We ran r2SCAN on the C2Ca2Re (011) surface (Pnma) and found that its surface energy is 0.99 J/m2.

When the Be2CoNi (110) surface (P4/mmm) (no spin) is calculated with r2SCAN, the surface energy is 2.93 J/m2.